Calculated properties

1. TlPtPO6 (space group No. 149): PBEsol formation energy -1.23 eV per atom
2. IrCoCu2Al6 (space group No. 156): optB88-vdW density of states within about 0.4 eV of the Fermi level 0.276 states/eV per atom